Calculated properties

Calculations on a vanadium substitutional on Si in 4H-SiC in P6₃mc (4H polytype, charge -1, spin 1, on the quasi-cubic site of Si, about C3v symmetry, nucleus: Si with 4 C at 1.85 to 1.91 Å, 3.14 Å from the atom with the most spin, mean of 3 alike) with PBEsol on HSE06 geometries yield a net spin on the atom (in its Voronoi cell) of 0.011 electrons.

Calculations on O₃ on Ru(10-15) in the presence of preadsorbed acac (1.8 ligands/nm²) (1.69 nm² cell, acac: acetylacetonate) with rev-vdW-DF2 (remark: the program warned about an electronic state; includes a transfer of charge that depends on the cell, and is probably overstated; an adsorbed state may be short-lived; only a state on top of the layer, and a chemisorbed one may have been missed; it may split as it lands) yield a net Bader charge on the adsorbate of -0.45 e, a work function change on adsorption of 0.95 eV and a highest harmonic wavenumber of the adsorbate of 1049 cm-1.